formula & symmetry & functional & off-diagonal share of κ$_{lat}$ at 300 K with the r2SCAN meta-GGA [%] & ratio of maximum to minimum directional lattice thermal conductivity at 300 K from the Boltzmann transport equation with the r2SCAN functional & lattice thermal conductivity along the least conductive direction at 300 K (BTE, r2SCAN) [W/m·K] & average frequency-normalised phonon broadening at 300 K at the r2SCAN level [%] & r2SCAN BTE lattice thermal conductivity at 300 K, averaged over x, y and z [W/m·K] \\
\hline
Mg$_4$ZnO$_5$ (magnesium zinc oxide) & C2/m & Boltzmann equation in r²SCAN & 4.68 & 1.80 & 11.35 & 1.4 & 15.92 \\
CuCd$_2$GaS$_4$ (copper cadmium gallium sulfide) & Cm & Boltzmann equation in r²SCAN & 4.93 & 1.61 & 1.89 & 4.3 & 2.47 \\
BaMgO$_2$ (barium magnesium oxide) & P3$_1$21 & Boltzmann equation in r²SCAN & 9.62 & 1.05 & 4.19 & 2.3 & 4.26 \\
BaLa2ZnS5 & I4/mcm & Boltzmann equation in r²SCAN & 18.36 & 1.02 & 1.38 & 3.4 & 1.38 \\